HfSTe (space group P3m1) was studied in optB88-vdW, where its density of states within about 0.4 eV of the Fermi energy equals 0.182 states/eV per atom.
A neutral Ge monovacancy (next to 1 C) in Ge3C (space group No. 160) (28-atom host supercell) was studied in DFT-PBEsol, where its density of states within about 0.4 eV of the Fermi energy equals 0.187 states/eV per atom.
V substituting for Nb in Ta2NbSi6 (space group C222) (1 in 4) was studied in DFT-PBEsol, where its density of states within about 0.4 eV of the Fermi energy equals 0.326 states/eV per atom.
Within optB88-vdW, TaTi3Si4 (space group No. 47) is found to have a density of states within about 0.4 eV of the Fermi energy of 0.584 states/eV per atom.
Within r²SCAN+rVV10, Ti3Mo2WSe12 (space group No. 189) is found to have a density of states within about 0.4 eV of the Fermi energy of 0.225 states/eV per atom and a mixing enthalpy with respect to P-6m2 TiMoSe4 and P-6m2 TiWSe4 of -1.146 meV atom⁻¹.
P substituting for Se in PtSSe (space group P21/m) (25% P) was studied in rSCAN (remark: doubtful: the average over energy may be far from the value at the Fermi level itself, and can even change the other way), where its density of states within about 0.4 eV of the Fermi energy equals 0.182 states/eV per atom.
Within DFT-PBEsol, Nb substituting for Ta in TiTaAl6 (space group No. 123) (substitution level 1/4) is found to have a density of states within about 0.4 eV of the Fermi energy of 0.315 states/eV per atom.
HfTaNbC3 (space group P3m1) was studied in optB88-vdW, where its density of states within about 0.4 eV of the Fermi energy equals 0.295 states/eV per atom.
Zr2Si3Ge (space group Pm) was studied in PW91, where its density of states within about 0.4 eV of the Fermi energy equals 0.265 states/eV per atom and its mixing enthalpy with respect to Cmcm ZrGe2 and Cmcm ZrSi2 equals 7.291 meV atom⁻¹.
Within DFT (r2SCAN), a neutral P monovacancy (next to 4 Al, 1 Ga and 1 Sc) in ScGaAl2P4 (space group No. 123) (+3% biaxial strain in the (001) plane, 32-atom supercell) is found to have a density of states within about 0.4 eV of the Fermi energy of 0.203 states/eV per atom.
MoReS2Se2 (space group No. 1) was studied in DFT (r2SCAN) (remark: doubtful: the cell's symmetry or starting geometry may have kept it from a lower structure), where its density of states within about 0.4 eV of the Fermi energy equals 0.389 states/eV per atom.
Within DFT (r2SCAN), CoNi3Si8 (space group No. 47) is found to have a density of states within about 0.4 eV of the Fermi energy of 0.157 states/eV per atom.
Within DFT-PBEsol, a neutral N interstitial in Hf2S (space group P63/mmc) (24-atom cell) is found to have a density of states within about 0.4 eV of the Fermi energy of 0.398 states/eV per atom.
Within DFT-PBEsol, a neutral Ag vacancy (10-fold site) in β-Ag2Te (space group P21/c) (24-atom cell) is found to have a density of states within about 0.4 eV of the Fermi energy of 0.272 states/eV per atom.
A neutral Al vacancy in TiNi2Al (space group Fm-3m) (32-atom cell) was studied in DFT (r2SCAN), where its density of states within about 0.4 eV of the Fermi energy equals 0.766 states/eV per atom.
Within PBE+D3(BJ), SnPt3SSe7 (space group No. 6) is found to have a density of states within about 0.4 eV of the Fermi energy of 0.202 states/eV per atom.